Calculated properties

The (100) surface of GdPt2Si2 (P4/nmm) (4.2 Å film) was studied in BEEF-vdW, where its electronic density of states near the Fermi level (within about 0.2 eV) equals 0.755 states/eV per atom, its spin polarisation near the Fermi level equals -19.79 % and its largest atomic spin magnetic moment equals 6.724 μ_B.
Within DFT-PBEsol, a (11-20)-oriented surface of hexagonal Y4InSnC2 (P-6m2) (5.4 Å thick layer) is found to have an electronic density of states near the Fermi level (within about 0.2 eV) of 0.468 states/eV per atom.